Rb3AlF6 [I4/m] | DFT-PBEsol | lowest optical phonon frequency at Γ (imaginary shown as negative): 19.26 cm-1 | direction-averaged optical dielectric constant: 2.098 | n$_∞$ (orientational average): 1.448 | signed birefringence (n$_ε$ − n$_ω$): 0.009
ordered BeGeP$_{1.5}$Sb$_{0.5}$ [C2] | DFT-PBEsol | lowest optical phonon frequency at Γ (imaginary shown as negative): 102.1 cm-1